DFT results

We ran PBE+D3(BJ) on Sb7AsS12 (Pm) and found that its enthalpy of mixing ΔH_mix from the Pnma end members Sb2S3 and As2S3 is 5.268 meV/atom.